Computed values

DFT (PBEsol) run on Pb4SnTe5 [C2/m], +0.5% biaxial strain in the (100) plane finished: cell volume per atom = 33.1 Å³ per atom
DFT (PBE) run on Si2GeP4 [P21/m] finished: E_form = 0.13 eV atom⁻¹